{"compound": "monoclinic CsYCuCl5", "space_group": "C2/c", "method": "r²SCAN+rVV10", "electron density of states mass [m_e]": 1.1, "effective density of conduction states at 300 K [per cm³]": 2.7e+19, "distance to the next conduction band [eV]": 0.30, "hole mass [m_e]": 9.5, "hole density of states mass [m_e]": 11, "effective density of valence states at 300 K [per cm³]": 9.6e+20}
{"compound": "triclinic Cs2RbTiF6", "space_group": "P-1", "method": "r²SCAN+U", "electron density of states mass [m_e]": 11, "effective density of conduction states at 300 K [per cm³]": 9.5e+20, "distance to the next conduction band of its spin [eV]": 0.00, "distance to the conduction bottom of the other spin [eV]": 0.64, "hole density of states mass [m_e]": 17, "effective density of valence states at 300 K [per cm³]": 1.8e+21}
{"compound": "orthorhombic TlZnRhF6", "space_group": "Imma", "method": "DFT (r2SCAN)", "electron density of states mass [m_e]": 4.3, "effective density of conduction states at 300 K [per cm³]": 2.2e+20, "distance to the next conduction band [eV]": 0.65, "hole mass [m_e]": 5.4, "hole density of states mass [m_e]": 13, "effective density of valence states at 300 K [per cm³]": 1.1e+21}
{"compound": "orthorhombic CsAlVF6", "space_group": "Imma", "method": "r²SCAN+U", "electron density of states mass [m_e]": 0.31, "effective density of conduction states at 300 K [per cm³]": 4.4e+18, "distance to the next conduction band of its spin [eV]": 0.98, "distance to the conduction bottom of the other spin [eV]": 0.23, "hole mass [m_e]": 7.2, "hole density of states mass [m_e]": 7.4}
{"compound": "tetragonal NaCuGa2Se4", "space_group": "I-4", "method": "DFT (r2SCAN)", "electron density of states mass [m_e]": 0.15, "effective density of conduction states at 300 K [per cm³]": 1.4e+18, "distance to the next conduction band [eV]": 1.53, "hole mass [m_e]": 1.3, "hole density of states mass [m_e]": 1.5, "effective density of valence states at 300 K [per cm³]": 4.5e+19}
{"compound": "RaCrP2O7", "space_group": "P-1", "method": "r²SCAN+U", "electron density of states mass [m_e]": 20, "effective density of conduction states at 300 K [per cm³]": 2.2e+21, "distance to the next conduction band of its spin [eV]": 0.00, "hole mass [m_e]": 42, "hole density of states mass [m_e]": 16, "effective density of valence states at 300 K [per cm³]": 1.6e+21}
{"compound": "monoclinic LaPrBr5", "space_group": "P21/m", "method": "r²SCAN+rVV10", "electron density of states mass [m_e]": 2.9, "effective density of conduction states at 300 K [per cm³]": 1.2e+20, "distance to the next conduction band of its spin [eV]": 0.01, "hole mass [m_e]": 12, "hole density of states mass [m_e]": 9.6, "effective density of valence states at 300 K [per cm³]": 7.5e+20}
{"compound": "tetragonal La2HfN2Se2", "space_group": "I4/mmm", "method": "DFT (r2SCAN)", "electron density of states mass [m_e]": 1.0, "effective density of conduction states at 300 K [per cm³]": 2.5e+19, "distance to the next conduction band [eV]": 0.03, "hole mass [m_e]": 0.48, "hole density of states mass [m_e]": 0.85, "effective density of valence states at 300 K [per cm³]": 2e+19}
{"compound": "orthorhombic K2MgZnP2", "space_group": "Ibam", "method": "DFT (r2SCAN)", "electron density of states mass [m_e]": 0.50, "effective density of conduction states at 300 K [per cm³]": 9e+18, "distance to the next conduction band [eV]": 0.30, "hole mass [m_e]": 0.73, "hole density of states mass [m_e]": 2.6, "effective density of valence states at 300 K [per cm³]": 1.1e+20}
{"compound": "monoclinic La2AlVO6", "space_group": "P21/c", "method": "r²SCAN+U", "electron density of states mass [m_e]": 4.3, "effective density of conduction states at 300 K [per cm³]": 2.3e+20, "distance to the next conduction band of its spin [eV]": 1.04, "hole mass [m_e]": 17, "hole density of states mass [m_e]": 9.1, "effective density of valence states at 300 K [per cm³]": 6.9e+20}
{"compound": "monoclinic strontium fluoroberyllate", "space_group": "P21/c", "method": "DFT (r2SCAN)", "electron density of states mass [m_e]": 0.55, "effective density of conduction states at 300 K [per cm³]": 1e+19, "distance to the next conduction band [eV]": 1.42, "hole mass [m_e]": 10, "hole density of states mass [m_e]": 15, "effective density of valence states at 300 K [per cm³]": 1.4e+21}
{"compound": "rhombohedral LaY2ScSe6", "space_group": "R3", "method": "r²SCAN+rVV10", "electron density of states mass [m_e]": 4.9, "effective density of conduction states at 300 K [per cm³]": 2.8e+20, "distance to the next conduction band [eV]": 0.02, "hole mass [m_e]": 1.0, "hole density of states mass [m_e]": 0.93, "effective density of valence states at 300 K [per cm³]": 2.2e+19}
{"compound": "trigonal SrRhSbO6", "space_group": "P312", "method": "DFT (r2SCAN)", "electron density of states mass [m_e]": 29, "effective density of conduction states at 300 K [per cm³]": 3.9e+21, "distance to the next conduction band of its spin [eV]": 0.00, "hole mass [m_e]": 2.0, "hole density of states mass [m_e]": 3.5, "effective density of valence states at 300 K [per cm³]": 1.7e+20}
{"compound": "rhombohedral KLiBe2Cl6", "space_group": "R-3", "method": "r²SCAN+rVV10", "electron density of states mass [m_e]": 0.47, "effective density of conduction states at 300 K [per cm³]": 8e+18, "distance to the next conduction band [eV]": 0.11, "hole mass [m_e]": 9.1, "hole density of states mass [m_e]": 23, "effective density of valence states at 300 K [per cm³]": 2.7e+21}
{"compound": "h-thulium orthoferrite", "method": "r²SCAN+U", "electron density of states mass [m_e]": 16, "effective density of conduction states at 300 K [per cm³]": 1.7e+21, "distance to the next conduction band of its spin [eV]": 0.00, "hole mass [m_e]": 3.8, "hole density of states mass [m_e]": 11, "effective density of valence states at 300 K [per cm³]": 8.9e+20}
{"compound": "cubic DyNiSb", "space_group": "F-43m", "method": "DFT (r2SCAN)", "electron density of states mass [m_e]": 2.8, "effective density of conduction states at 300 K [per cm³]": 1.2e+20, "distance to the next conduction band [eV]": 2.31, "hole mass [m_e]": 0.32, "hole density of states mass [m_e]": 1.0, "effective density of valence states at 300 K [per cm³]": 2.5e+19}
{"compound": "SrGeOSe2", "space_group": "P212121", "method": "DFT (r2SCAN)", "electron density of states mass [m_e]": 0.38, "effective density of conduction states at 300 K [per cm³]": 5.9e+18, "distance to the next conduction band [eV]": 0.32, "hole mass [m_e]": 1.4, "hole density of states mass [m_e]": 1.4, "effective density of valence states at 300 K [per cm³]": 4.3e+19}
{"compound": "rhombohedral UHICl", "space_group": "R3m", "method": "r²SCAN+rVV10", "electron density of states mass [m_e]": 3.2, "effective density of conduction states at 300 K [per cm³]": 1.4e+20, "distance to the next conduction band of its spin [eV]": 0.02, "hole mass [m_e]": 29, "hole density of states mass [m_e]": 18, "effective density of valence states at 300 K [per cm³]": 1.9e+21}
{"compound": "trigonal CsLiPbCl6", "space_group": "P312", "method": "r²SCAN+rVV10", "electron density of states mass [m_e]": 1.6, "effective density of conduction states at 300 K [per cm³]": 5.2e+19, "distance to the next conduction band [eV]": 4.53, "hole mass [m_e]": 8.5, "hole density of states mass [m_e]": 24, "effective density of valence states at 300 K [per cm³]": 2.9e+21}
{"compound": "trigonal NaLiPuCl6", "space_group": "P-31c", "method": "r²SCAN+rVV10", "electron density of states mass [m_e]": 17, "effective density of conduction states at 300 K [per cm³]": 1.8e+21, "distance to the next conduction band of its spin [eV]": 0.00, "distance to the conduction bottom of the other spin [eV]": 1.03, "hole mass [m_e]": 4.8, "hole density of states mass [m_e]": 2.7}
{"compound": "Mg3CrH8", "space_group": "P212121", "method": "DFT (r2SCAN)", "electron density of states mass [m_e]": 6.4, "effective density of conduction states at 300 K [per cm³]": 4.1e+20, "distance to the next conduction band [eV]": 0.00, "hole mass [m_e]": 4.4, "hole density of states mass [m_e]": 10, "effective density of valence states at 300 K [per cm³]": 8.2e+20}
{"compound": "K2InVCl6", "space_group": "P-1", "method": "r²SCAN+U+rVV10", "electron density of states mass [m_e]": 7.4, "effective density of conduction states at 300 K [per cm³]": 5e+20, "distance to the next conduction band of its spin [eV]": 1.18, "hole mass [m_e]": 0.94, "hole density of states mass [m_e]": 1.3, "effective density of valence states at 300 K [per cm³]": 3.7e+19}
{"compound": "MgAlCrO4", "space_group": "Imma", "method": "r²SCAN+U", "electron density of states mass [m_e]": 1.9, "effective density of conduction states at 300 K [per cm³]": 6.4e+19, "distance to the next conduction band of its spin [eV]": 0.00, "hole mass [m_e]": 3.5, "hole density of states mass [m_e]": 7.3, "effective density of valence states at 300 K [per cm³]": 4.9e+20}
{"compound": "monoclinic Gd2RuO6", "space_group": "C2/c", "method": "DFT (r2SCAN)", "electron density of states mass [m_e]": 9.2, "effective density of conduction states at 300 K [per cm³]": 7e+20, "distance to the next conduction band of its spin [eV]": 0.02, "hole mass [m_e]": 37, "hole density of states mass [m_e]": 13, "effective density of valence states at 300 K [per cm³]": 1.2e+21}
{"compound": "monoclinic calcium selenite", "space_group": "P21/c", "method": "DFT (r2SCAN)", "electron density of states mass [m_e]": 2.6, "effective density of conduction states at 300 K [per cm³]": 1.1e+20, "distance to the next conduction band [eV]": 0.08, "hole mass [m_e]": 4.6, "hole density of states mass [m_e]": 8.8, "effective density of valence states at 300 K [per cm³]": 6.6e+20}
{"compound": "orthorhombic K5O2Br", "space_group": "Cmcm", "method": "r²SCAN+rVV10", "electron density of states mass [m_e]": 0.46, "effective density of conduction states at 300 K [per cm³]": 7.7e+18, "distance to the next conduction band [eV]": 0.64, "hole mass [m_e]": 14, "hole density of states mass [m_e]": 18, "effective density of valence states at 300 K [per cm³]": 1.9e+21}
{"compound": "rhombohedral Cs4HgAs2", "space_group": "R-3m", "method": "r²SCAN+rVV10", "electron density of states mass [m_e]": 0.31, "effective density of conduction states at 300 K [per cm³]": 4.3e+18, "distance to the next conduction band [eV]": 0.95, "hole mass [m_e]": 1.4, "hole density of states mass [m_e]": 2.7, "effective density of valence states at 300 K [per cm³]": 1.1e+20}
{"compound": "monoclinic Sr2YPaAs4", "space_group": "P2/m", "method": "r²SCAN+rVV10", "electron density of states mass [m_e]": 0.57, "effective density of conduction states at 300 K [per cm³]": 1.1e+19, "distance to the next conduction band [eV]": 0.02, "hole mass [m_e]": 0.49, "hole density of states mass [m_e]": 0.77, "effective density of valence states at 300 K [per cm³]": 1.7e+19}
{"compound": "tetragonal TlPb2BrF4", "space_group": "P4/mmm", "method": "DFT (r2SCAN)", "electron density of states mass [m_e]": 0.47, "effective density of conduction states at 300 K [per cm³]": 8.1e+18, "distance to the next conduction band [eV]": 2.17, "hole mass [m_e]": 2.4, "hole density of states mass [m_e]": 6.7, "effective density of valence states at 300 K [per cm³]": 4.3e+20}
{"compound": "monoclinic YbTaF7", "space_group": "P21/m", "method": "DFT (r2SCAN)", "electron density of states mass [m_e]": 15, "effective density of conduction states at 300 K [per cm³]": 1.5e+21, "distance to the next conduction band [eV]": 0.00, "distance to the next valence band [eV]": 0.00}
{"compound": "Ca8AsP3Br4", "space_group": "R-3m", "method": "r²SCAN+rVV10", "electron density of states mass [m_e]": 0.89, "effective density of conduction states at 300 K [per cm³]": 2.1e+19, "distance to the next conduction band [eV]": 0.01, "hole mass [m_e]": 2.0, "hole density of states mass [m_e]": 2.9, "effective density of valence states at 300 K [per cm³]": 1.3e+20}
{"compound": "monoclinic NbVCo2Si2", "space_group": "Pm", "method": "DFT (r2SCAN)", "electron density of states mass [m_e]": 0.46, "effective density of conduction states at 300 K [per cm³]": 7.7e+18, "distance to the next conduction band [eV]": 0.09, "hole mass [m_e]": 1.2, "hole density of states mass [m_e]": 2.6, "effective density of valence states at 300 K [per cm³]": 1.1e+20}